First-principles data

At the PBE0 level, Ta substituting for Pb in rock-salt PbTe (space group #225) (substitution level 1/16) (remark: doubtful) shows a computed width of the largest electronic gap close to EF of 0.927 eV and a computed energy separation between the highest filled and lowest empty states of 0.927 eV. Measurements on undoped PbTe (Fm-3m) find a band gap of 0.29 eV (bulk).
According to HSE06, Al7P2As5 (space group Imm2) has a computed width of the largest electronic gap close to EF of 1.969 eV and a computed energy separation between the highest filled and lowest empty states of 1.969 eV.